Simulation summary

HgSSe₂Zn₂ in Imm2, #44, I substituting for Se (I_Se) (next to 2 Hg and 2 Zn), 1 in 10 / r2SCAN / unit cell dimension a 4.032 angstrom / b-axis length 4.113 angstrom / cell length c 17.72 angstrom / mean dopant-site bond length (CN = 4) 2.943 angstrom / relative change in volume per atom 3.325 %
(100) ordered In₀.₈Ga₀.₂P surface in I4̄, #82, 9.1 Å film / r2SCAN+D3(BJ)-ATM / computed direct band gap 1.387 eV; vs measured: bulk In0.8Ga0.2P (alloy, F-43m): band gap 1.54 eV (single crystal, 300 K, direct, absorption)
(112̄0) Al₂C₂V₃W surface in P3m1, #156, 4.4 Å film / r2SCAN / WF 4.04 eV
F₆HgNaRb in P312, #149 / HSEsol (remark: doubtful: the cells may differ in a second way, such as a distortion that only some of them made, so their differences needn't come from the stated change) / computed energy band gap 0.00 eV